Calculations on monoclinic AlInCd4Mg12Tl2Se18 in Pm with r2SCAN meta-GGA yield a shear modulus G of 17 GPa and a Young modulus of 46 GPa.
With r2SCAN+U, we obtain for monoclinic TiWO10P2 in P2_1 a formation energy from the elements of -2.57 eV/atom.
With r2SCAN meta-GGA, we obtain for the orthorhombic Ge2Si (107) surface in Imma a surface formation energy of 1.24 J/m^2.
Calculations on ScHf3C4 in P2/m with r2SCAN meta-GGA yield a magnetic moment of 0.00 Bohr magnetons per atom.
With RPBE, we obtain for the monoclinic Ni2Y5Lu2 (100) surface in C2/c (remark: on (100), next to Y) a DFT-RPBE CH4 dissociation barrier starting from the gas-phase molecule of 0.77 eV, a DFT-RPBE transition state energy for dissociative chemisorption of CH4 of 0.77 eV and an E_ads(dissociated CH4, adjacent fragments, RPBE) of -0.78 eV.
Calculations on orthorhombic CdBrCl in Pnma with r2SCAN+rVV10 yield an electron density-of-states effective mass of 0.32 m0, a hole DOS mass of 2.82 m0, a minimum CB to CB+1 separation ΔE_min around the CBM of 0.91 eV, an electron effective mass in the lightest direction of 0.30 m0, a m*e along the heaviest axis of 0.34 m0 and an energy separation between the CBM and the opposite-spin conduction band edge of 0.00 eV.
Calculations on the rhombohedral GeOs4Te7 (11-20) surface in R3 with r2SCAN meta-GGA yield a surface formation energy of 1.03 J/m^2.
With r2SCAN meta-GGA, we obtain for LaLuB2O6 in P-1 a V/N of 11.5 Å³ per atom.
Calculations on Y5Pd2Au in P4/ncc with r2SCAN meta-GGA yield a shear modulus G of 15 GPa and a Young modulus of 41 GPa.
With r2SCAN+rVV10, we obtain for tetragonal ZnMgLi2P2 in I-42d a V/N of 16.6 Å³ per atom.
With r2SCAN meta-GGA, we obtain for the orthorhombic SnNi2Nd2 (031) surface in Immm (non-spin-polarized) a work function φ of 3.23 eV.
Calculations on monoclinic Nb18N19 in C2 with r2SCAN meta-GGA (remark: the magnetic order is undecided) yield a maximum magnetic moment on an individual atom of 0.11 μ_B, a μ0M of 0.02 T and an unsigned degree of spin polarisation at EF of 37 %.